Calculated properties

At the r2SCAN with spin–orbit coupling + Boltzmann transport with a constant relaxation time level, AgCuO2 (space group C2/m) (r2SCAN structure, axes b < c < a) (remark: the same calculation in r2SCAN missed its lab check on Hall coefficients for a constant mean free path; its Fermi surface is small, so slight doping could change this greatly; it has a gap, or nearly one, in some functional, so may be no metal; the lattice has imaginary phonons at 295 K in one or more functionals; so anisotropic that a polycrystal's value can lie far from the mean) shows a directional mean of the ordinary Hall coefficient for ωcτ ≪ 1 at 295 K (RH < 0 for electrons) of -30.6 ×10⁻¹⁰ m³/C.
According to RPBE, one adsorbed Cu atom at a B-type step (triangular microfacet) of Cu(111) with an alternating Cu–Ta step edge (remark: the adatom is metastable, as it's lower once it enters or rearranges the surface; the added element's arrangement is assumed) has an energy change on moving from the terrace to the foot of the step of -0.773 eV.
At the HSE06 level, a Si atom (bonded to 2 N at 1.79 to 1.82 Å and 2 C at 1.89 to 1.91 Å; 1.4 Å into the 4H-SiC from the interface at the C face (000-1) of 4H-SiC) in a stack of nitrided SiO2 on the (0001) and (000-1) faces of 4H-SiC (remark: one small model of the interface) shows a ground-state intrinsic atomic orbital (IAO) charge on the silicon atom of 1.25 e.
According to r2SCAN on r2SCAN+rVV10 geometries, an N atom (bonded to O and Co) of gaseous tricarbonyl(nitrosyl)cobalt (Co(CO)3(NO)) (isolated molecule) has a Q_Bader of N (ground state) of 0.24 e and a final-state partial charge on N from Bader analysis, including the charge of the core hole of -0.24 e.
According to r2SCAN with half a core hole, an O atom (of a hydroxyl; neighbours In at 2.18 Å (which has 6 O), In at 2.22 Å (6 O), In at 2.38 Å (7 O); H at 0.980 Å; 0.98 Å from the defect) at interstitial H (charge +1; as a hydroxyl; nearest metals In at 2.6 Å, In at 2.7 Å, In at 2.7 Å, In at 3.0 Å and Ga at 3.0 Å) in amorphous indium-gallium oxide (1:1 In:Ga) (1 eV broadening, energy scale calibrated to ZnO's measured peak) (remark: such values missed their lab check; a learned potential made the glass; includes a lasting rearrangement of the glass) has an O K-edge absorption onset at a cross section of 0.25 Mb of 533.50 eV, a spectral centroid Ec of the oxygen K-edge absorption in the range 528 to 548 eV of 539.70 eV, an E_peak (O K-edge XAS, peak 1 of 2) of 535.5 eV and an O K-edge photoabsorption peak location (no. 2 of 2) of 539.7 eV.
According to PBE0-D3(BJ)//ωB97X-D3(BJ), the gas-phase dissociative electron attachment e⁻ + RuCp → Ru + Cp⁻ (remark: not checked against measurements; an atom's spin-orbit lowering may be too small) has a minimum energy thermochemically required for the reaction at 0 K of 1.35 eV.
At the r2SCAN level, C on Si's site next to a vacancy of Si in diamond cubic Si (space group Fd-3m) (charge -1, Cs symmetry, local vibrational mode: the 2nd highest of 2) shows a ¹²C→¹³C isotope shift of the harmonic frequency for the defect's C atom of -24.5 1/cm and a harmonic frequency shift on substituting ³⁰Si for ²⁸Si at a neighboring site 1.87 Å from the defect C atom of -3.0 1/cm.
At the binary-encounter-Bethe (BEB) theory on Hartree-Fock orbitals with an ωB97M-V threshold level, gaseous YCl2(SMe) (name: dichloro(methanethiolato)yttrium) (remark: not checked against measurements; Hartree-Fock's electronic state may differ from DFT's) shows a kiz (Maxwellian, Te = 2 eV) of 4.9e-16 m³/s, a kiz (Maxwellian, Te = 3 eV) of 4e-15 m³/s, a kiz (Maxwellian, Te = 5 eV) of 2.5e-14 m³/s and a kiz (Maxwellian, Te = 10 eV) of 1.3e-13 m³/s.
At the r2SCAN+rVV10//rev-vdW-DF2 level, the reaction Zn(C2H5)(dmap)* → Zn(dmap)* + C2H5* on Ni(111) (dmap: 1-dimethylamino-2-propoxide) (remark: this method puts whole depositions too far uphill) shows a reaction energy for separately adsorbed reactants and products of -0.35 eV.
At the r2SCAN+rVV10 level, pseudomorphic Ti on clean MgO(100) (3 monolayers) shows a surface work function of 4.08 eV, a shortest interfacial bond length to substrate O of 2.18 angstrom, an absolute Hirshfeld spin moment per atom of the top layer of 0.93 μB and a d-band centre of the outermost atomic layer, referenced to the Fermi energy of 1.22 eV.
According to r2SCAN, an O atom (bonded to 1 In, 1 Ga and 2 Zn; 3.03 Å from the defect) at an O vacancy (charge 0; the missing O was bonded to 1 In and 3 Zn; nearest metals Zn at 1.6 Å, Zn at 1.8 Å, In at 1.9 Å, Zn at 2.5 Å and Ga at 3.3 Å) in InGaZnO4 in the amorphous phase (remark: such values missed their lab check; a learned potential made the glass) has a ¹⁷O quadrupolar coupling constant C_Q of 3.20 MHz and an EFG tensor asymmetry of 0.15.
According to r2SCAN ΔSCF, an N atom (bonded to 6 Ti at 1.91 to 2.47 Å; 2.2 Å from the defect's centre; 1.8 Å into the electrode from the electrode's outer plane against the amorphous HfO2) at interstitial O (3.2 Å into the electrode from the electrode's outer plane against the amorphous HfO2) in a stack of amorphous HfO2 and amorphous SiO2 between TiN(001) electrodes with 1.7 more O per nm² (remark: atoms' shifts narrowly missed their lab check; one small model of the interface) has a N 1s core-level shift relative to the same atom in the defect-free structure of -0.72 eV.
According to ωB97M-V//ωB97X-D3(BJ), the gas-phase abstraction CuI + H → Cu + HI (remark: this method missed its lab check on transition metals' reaction enthalpies) has a heat of reaction ΔH at 298 K of -19.5 kJ mol⁻¹, a Gibbs free energy of reaction at 100 °C and 1 bar of -20.3 kJ mol⁻¹, a Gibbs free energy of reaction at 200 °C and 1 bar of -20.3 kJ mol⁻¹, a Gibbs free energy of reaction at 300 °C and 1 bar of -20.1 kJ mol⁻¹ and a Gibbs free energy of reaction at 400 °C and 1 bar of -19.9 kJ mol⁻¹.
At the HSE06 on r2SCAN+rVV10 geometries level, oxygen-deficient antipolar Pbca ZrO2 with cation fractions of 3.12% La and 3.12% Gd compensated by vacancies at 1.56% of the oxygen positions (stress-free, one quasi-random Zr30LaGdO63 cell) (remark: not checked against measurements) shows a total energy difference with respect to the polar Pca2_1 polymorph of -6.5 meV per formula unit.
At the one-shot HSE06 on r2SCAN+rVV10 orbitals and geometries level, a t-Hf0.5Zr0.5O2 (101) slab in vacuum (P42/nmc, 2 cation layers) (indexed on a 3.6 × 3.6 × 5.2 Å cell, Hf and Zr in alternate planes, with 4 × (O replaced by 2 F) on each face per 45 Å² cell) (remark: not checked against measurements; the film left that phase as it relaxed, and what it became depends on the search; the phase may yet survive in DFT; the k-mesh can miss a band edge) shows an ionisation potential averaged over the two faces of 11.04 eV, an electron affinity χ (two-surface average) of 4.18 eV and a calculated band gap (counting any surface states) of 6.9 eV.
At the RPBE ΔSCF on r2SCAN+rVV10 geometries level, a B atom (bonded to 3 F, and to 2 Ru of the surface) of intact adsorbed BF3 on clean (110)-oriented RuAl surface (coverage 1.00 per nm²) (remark: its lab check passed, but had no case like this) shows a B 1s core-level binding energy relative to EF (calibrated against one experimental peak) of 192.97 eV.
According to HSE06, substitutional vanadium at the W site with an adjacent H adatom in free-standing monolayer 2H-WSe2 (remark: the same atoms are lower as another defect; such values missed their lab check) has a transition level ε(-1/0) measured from the VBM of 1.37 eV, a transition level ε(-1/0) measured down from the CBM of 0.71 eV and an ε(0/-1) vs. vacuum of -4.11 eV.
According to PBEsol on rescaled r2SCAN geometries, a free-standing (100) nanofilm (thickness 2.93 nm) of PtAl (space group P2_13) (24 atomic layers, both faces Al/Pt-terminated and cut 0.92 Å above the next Al/Pt layer) (remark: not checked against measurements) has an energy ΔE above the bulk crystalline phase (T = 0 K) of 0.101 eV atom⁻¹ and an excess energy normalized by the nominal surface area at 0 K of 1.64 J m⁻².
At the PBE0-D3(BJ)//ωB97X-D3(BJ) level, an intermediate of the gas-phase protolysis NbCl5 + N2H4 → Nb(NH2NH)Cl4 + HCl (singlet, whose only reacting bonds are the old H-N and the new Nb-N) (remark: not checked against measurements) shows a H − H(separated reactants) at 298 K of -34.3 kJ mol⁻¹.
According to r2SCAN+rVV10, wurtzite AlN doped with 16.7% La on the cation sites ((0001) film at +1% biaxial strain, one quasi-random Al40La8N48 cell, uniform polarization reversal through the layered hexagonal structure) has a mean anion displacement between the two polarization states, relative to the cations of 1.184 angstrom and a path-averaged effective charge of an anion of -2.99 e.
At the transition-state theory on r2SCAN+rVV10 level, the reaction Si-H + HCl → Si-Cl + H2 of one molecule with one Si-H bond in Si40C44H60 model of a-SiC:H at 42 at% H (at one 1.48 Å bond picked as typical, with the attacked Si bonded to H at 1.48, C at 1.85, C at 1.87 and C at 1.89 Å, and the leaving H to 1 Si) (remark: not checked against measurements; the glass is a bond-switching model; no tunnelling or back reaction) shows a log10 of the pre-exponential factor in s⁻¹ at 25 °C, including the zero-point contribution of 12.4, a log10 rate coefficient (s⁻¹, molecule already at the bond, 400 °C) of 0.2, a log₁₀ of the pseudo-first-order rate constant per bond in s⁻¹, in equilibrium with gas at 1 bar and 400 °C of -7.7, a log10 of the pre-exponential factor in s⁻¹ at 400 °C, including the zero-point contribution of 12.5, a log10 rate coefficient (s⁻¹, molecule already at the bond, 900 °C) of 5.5 and a log₁₀ of the pseudo-first-order rate constant per bond in s⁻¹, in equilibrium with gas at 1 bar and 900 °C of -2.0.
According to rev-vdW-DF2//r2SCAN+rVV10, the reaction C6H6N* + H* → aniline at a full inhibitor layer of aniline (bound by aniline + OH* → C6H6N* + H2O; 4.2 per nm²) on a-HfO2 with a surface OH coverage of 6.7 per nm² (1.19 nm² cell) (remark: r2SCAN+rVV10 missed its lab check on layers' densities and losses; one patch of a glass that a learned potential made) has a ΔE_rxn (adsorbed products) of -0.44 eV.
According to r2SCAN on r2SCAN+rVV10 geometries, a Cl atom (bonded to Al; one of 3 alike) of intact adsorbed AlCl3 on dried amorphous SiO2 substrate with exposed, strained silicon sites and 1.4 × 10¹⁴ free OH groups per cm² (coverage 0.69 per nm²) (remark: one small patch, and a learned potential made the glass; the surface is metastable, as it has a lower form; at best metastable, as a reacted form is lower) has a Q_Bader of Cl (ground state) of -0.80 e, a final-state partial charge on Cl from Bader analysis, including the charge of the core hole of 0.02 e, a Bader electron gain ΔN of the adsorbate in response to core ionization (overestimates the transferred charge) of 0.07 and a difference between the highest and lowest initial-state Cl 2p3/2 shifts of like atoms of 0.23 eV.
According to RPBE//rev-vdW-DF2, the reaction SiH3CH3* → SiH2CH3* + H* on Si-terminated tetragonal MoSi2(112) has an ETS relative to the gas-phase reactant of 0.65 eV.
According to B2GP-PLYP-D3(BJ)//ωB97X-D3(BJ), the gas-phase dissociation 4-CF3C6H4NH2 → C7H5F3N (SMILES [NH]c1ccc(C(F)(F)F)cc1) + H (parent molecule: 4-(trifluoromethyl)aniline) (remark: not checked against measurements; spin-contaminated) has a bond dissociation energy (BDE) at 0 K of 4.10 eV.
According to r2SCAN-D4//ωB97X-D3(BJ), gaseous Hf(MeCp)⁻ (triplet, anion of: (methylcyclopentadienyl)hafnium) (remark: a ground state's spin is unsure; more diffuse functions might bind the anion more) has a ΔE_elec(singlet − triplet) of 0.32 eV.
At the HSE06-D3(BJ)//r2SCAN+rVV10 level, the etch step (*N)2(*NH)SiF + CHF3(g) → (*N)2SiF2 + *NH(CHF2) (CHF3 breaking the Si-N back bond (to *NH)) on Si3N4(0001) (β phase) covered by NH2 at 6.0 per nm² and NH at 6.0 per nm² (1.50 nm² cell) (remark: not checked against measurements; other bonds change too) shows a ΔE_rxn (separated reactants → product, most favourable site found) of 2.29 eV.
According to binary-encounter-Bethe (BEB) theory on Hartree-Fock orbitals with an ωB97M-V threshold, gaseous ZnMe(NiPr2) (name: (diisopropylamido)(methyl)zinc) (remark: not checked against measurements) has a kiz (Maxwellian, Te = 2 eV) of 8.2e-16 m³/s, a kiz (Maxwellian, Te = 3 eV) of 5.2e-15 m³/s, a kiz (Maxwellian, Te = 5 eV) of 3.1e-14 m³/s and a kiz (Maxwellian, Te = 10 eV) of 1.6e-13 m³/s.
According to r2SCAN, InGaZnO4 (R3m) with W on 11.1% of the Zn sites (1.4×10²¹ cm⁻³) (crystal with Ga and Zn in separate layers, periodic array of neutral dopants, at the undoped r2SCAN lattice, site symmetry m, no spin-orbit coupling) (remark: the same calculation in HSE06 missed its lab check) has a calculated ΔEg (undoped host, same electron density, jellium background) of 0.009 eV, a blue shift of the absorption edge of the undoped host at the same electron concentration in jellium of 1.902 eV, an optical effective mass of the undoped host with the same number of electrons added in a jellium background of 0.632 m_e and a bare plasma frequency ωp of the dopant-free host with equally many electrons in jellium of 2.44 eV.
At the ωB97X-D3(BJ) level, the gas-phase reaction SiCl3(CH2CH2CH3) + cyclo[NHSiH2NHSiH2] → SiCl2(CH2CH2CH3)(cyclo[NSiH2NHSiH2]) + HCl (second reactant: a molecular model of a silazane ring of two Si; surface modeled: silicon nitride) shows a new Si–N bond length in the first product of 1.68 angstrom, a Mayer bond order (MBO) of the newly formed Si–N bond in the first product of 1.22, a first-product Hirshfeld net charge on the reaction-site Si of 0.41 e, a d(H–Cl) of the new bond in the second product of 1.28 angstrom and a Mayer bond order between the newly bonded H and Cl atoms in the second product of 0.99.
According to r2SCAN, an excess La atom in non-crystalline Ti37Al27C36 (relaxed from the largest voids, mean over sites) (remark: a learned potential made the glass) has a m_La at the local minimum of 0.0 μB and a nearest-neighbour distance from La at its equilibrium position of 2.64 angstrom.
According to optB88-vdW//rev-vdW-DF2, CH3CCH* dissociation to CH3CC* and H* on the Al/Ni-terminated NiAl(110) surface at a preadsorbed Al coverage of 12.8 nm⁻² (0.94 nm² cell) (remark: not checked against measurements) has a reaction energy for separately adsorbed reactants and products of 0.67 eV.